Within LDA+U, Zn2CdO3 (space group Cmc21) is found to have a theoretical smallest direct gap of 0.489 eV.